Calculated properties

compound  space group  functional  remark  energy at which direct absorption first reaches 1 per micrometre [eV]  calculated onset–gap separation (E_onset − E_gap) [eV]  energy at which direct absorption first reaches 10 per micrometre [eV]  direct optical absorption coefficient α at λ = 589 nm [per μm]  ideal PCE at 0.5 μm absorber thickness (direct transitions only) [%]
Ni2Pt3O8  C2/m  r²SCAN+U shifted to the HSE06 gap  -  2.97  0.19  3.49  0.00  4.6
SeOF2  P21  r²SCAN+rVV10 shifted to the HSE06 gap  -  5.96  0.03  6.01  0.00  0.0
LiBePO4 (lithium beryllium phosphate)  R3  r²SCAN shifted to the HSE06 gap  -  9.00  0.71  9.87  0.00  0.0
RbK3(TeO3)2  P321  r²SCAN shifted to the HSE06 gap  -  4.87  0.23  4.98  0.00  0.0
Pt(NH3)2(OH)2Cl2  P21/m  r²SCAN+rVV10 shifted to the HSE06 gap  -  4.39  0.27  4.88  0.00  0.0
NiAs-type MgSe  P63/mmc  r²SCAN shifted to the HSE06 gap  -  3.43  0.08  4.40  0.00  1.5
InBiCl6  C2  r²SCAN shifted to the HSE06 gap with spin–orbit coupling  -  3.85  0.07  3.86  0.00  0.2
ReLaNa2N4  Pmn2_1  r²SCAN shifted to the HSE06 gap  -  3.62  0.06  3.74  0.00  0.8
ErHo2Rb3O6  C2/m  r²SCAN shifted to the HSE06 gap  4f levels left out  5.30  0.19  5.60  0.00  0.0
C17H16BrNO3S  P-1  r²SCAN+rVV10 shifted to the HSE06 gap  -  4.14  0.00  4.45  0.00  0.0
C12H18S6  R-3  r²SCAN+rVV10 shifted to the HSE06 gap  -  4.48  0.00  4.52  0.00  0.0
C12H18N2O2  P2_1/c  r²SCAN+rVV10 shifted to the HSE06 gap  -  6.18  0.07  6.20  0.00  0.0
ULi4K2O6  P-3m1  r²SCAN shifted to the HSE06 gap  -  5.17  1.16  5.34  0.00  0.0
PtCaSr3O6  R-3c  r²SCAN shifted to the HSE06 gap  -  4.37  0.23  4.62  0.00  0.0
NaLa(SO4)2·H2O  P3121  r²SCAN shifted to the HSE06 gap  -  7.76  0.02  7.87  0.00  0.0
N2H6B2F8  P-1  r²SCAN+rVV10 shifted to the HSE06 gap  -  10.63  0.20  11.25  0.00  0.0